Calculated properties

When Nb on Hf's site next to interstitial N in monoclinic HfO2 [P21/c] is calculated with HSE06 (remark: Nb_Hf–N_i(-3) can rearrange into a lower defect; Nb_Hf–N_i can rearrange into a lower defect), the defect magnetic moment μ in the q = -3 state is 1 μB.